CuBiNH [R3m] by rev-vdW-DF2 -> formation energy from the elements 0.68 eV per atom
W2Se3Te [Pmn21] by GGA-PBEsol (remark: doubtful: it includes the strain energy of another functional's geometry) -> formation energy from the elements -0.46 eV per atom
CoNiCu₂ [P4mm] by r²SCAN (remark: doubtful: it includes the strain energy of another functional's geometry) -> formation energy from the elements 0.07 eV per atom
ZrNbSe₂Te₂, two-dimensional crystal by GGA-PBE -> formation energy from the elements -0.85 eV per atom
In3GaP4 [P-43m] by PBEsol+D3(BJ) -> formation energy from the elements -0.18 eV per atom
Pt₃LiPd [P2₁/m] by GGA-PBEsol -> formation energy from the elements -0.28 eV per atom
CSiO4 [P21] by revPBE (remark: doubtful: it includes the strain energy of another functional's geometry) -> formation energy from the elements -1.65 eV per atom
Pb₂Si₃C₂Ge₃ [Imm2] by GGA-PBE -> formation energy from the elements 0.35 eV per atom
BaTi3O6 [R32] by RPBE (remark: doubtful: it includes the strain energy of another functional's geometry) -> formation energy from the elements -2.54 eV per atom
VMoN₂ [P-6m2] by MACE-MPA-0 (machine-learned potential) -> formation energy from the elements -0.65 eV per atom
CrTe2 [Pa-3], spins ferromagnetic by GGA-PBEsol -> formation energy from the elements -0.11 eV per atom
SrC₂N₂Se₂ [C2/c] by r²SCAN -> formation energy from the elements -0.47 eV per atom
PbVS₃ [Pm-3m] by GGA-PBEsol -> formation energy from the elements -0.50 eV per atom
FeHI [P63/mmc] by SevenNet-0 (machine-learned potential) (remark: not the ground state; doubtful: it relaxed to a cell whose proportions differ from the given one's by over 8%) -> formation energy from the elements 0.20 eV per atom
Au2BiSn [P-6m2] by PET-OMAD-S (machine-learned potential) -> formation energy from the elements -0.12 eV per atom
Sn₄S₂SeTe [Pmmm] by GGA-PBEsol -> formation energy from the elements -0.36 eV per atom
PdCoB2 [I-4m2] by DFT-LDA -> formation energy from the elements -0.26 eV per atom
BaPbZrRuO₆ [P4mm] by SevenNet-0 (machine-learned potential) -> formation energy from the elements -2.10 eV per atom
BaPbTi₂S₆ [P4/mmm] by MACE-MPA-0 (machine-learned potential) -> formation energy from the elements -1.20 eV per atom
TiTaAlC [P-6m2] by RPBE (remark: doubtful: it includes the strain energy of another functional's geometry) -> formation energy from the elements -0.69 eV per atom
Co₃PtSi₄ [R3] by GGA-PBE (remark: doubtful: it includes the strain energy of another functional's geometry) -> formation energy from the elements -0.44 eV per atom
Na₂MnZnBi₂ [P-4m2] by GGA-PBE -> formation energy from the elements -0.15 eV per atom
InBAlN3 [P3m1] by GGA-PBEsol -> formation energy from the elements -0.46 eV per atom
Sr₂ZrTiO₆ [Fm-3m] by GGA-PBEsol -> formation energy from the elements -3.29 eV per atom